DFT results

crystal & space group & system & functional & remark & result \\
\hline
TiNbSi₂ & Immm, no. 71 & - & r2SCAN meta-GGA & - & density of states within about 0.4 eV of the Fermi energy 0.461 states/eV per atom \\
4H-Ag & P63/mmc & - & SCAN & - & density of states within about 0.4 eV of the Fermi energy 0.266 states/eV per atom \\
LaYRh₂As₂ & Imm2, no. 44 & 1 + 1 superlattice & DFT (PBEsol) & - & ΔHf -1.11 eV atom⁻¹ \\
CdCl₂ (cadmium chloride) & - & ultrathin sheet, two layers, turned 180°, Cl over Cl & PBE+D3(BJ) & - & IP 7.95 eV \\
CuRuRhNiAl₄ & Pmm2, no. 25 & 1 + 1 superlattice & WC & doubtful: it includes the strain energy of another functional's geometry & ΔHf -0.66 eV atom⁻¹ \\
WSSe & - & ultrathin sheet, two layers, parallel, S over W & HSE06@PBE & - & computed E_gap 1.57 eV \\
VS₂ (vanadium disulfide) & - & ultrathin sheet, two layers, turned 180°, S over V & PBE+D3(BJ) & - & work function 5.96 eV \\
Li₂SrTaNbO₇ & P4/mmm, no. 123 & 2 + 2 superlattice & DFT (PBEsol) & - & volume 11.7 Å3/atom \\